According to r²SCAN+rVV10, the reaction Ge2H6(g) → Ge2H5* + H* (dissociative adsorption; Ge2H5 goes to the Ge atom and H to the Si atom) at the two atoms of one dimer (bare Si and bare Ge) on bare Si(001)-2×1 surface (surface cell area 2.36 nm²) has a Ge-Ge distance at the transition state (a bond that the reaction forms) of 2.99 Å, a H-Si distance at the transition state (a bond that the reaction forms) of 1.57 Å, a Ge-H distance at the transition state (a bond that the reaction breaks) of 1.91 Å and a lower bound on the transition state's imaginary frequency of 150 cm-1.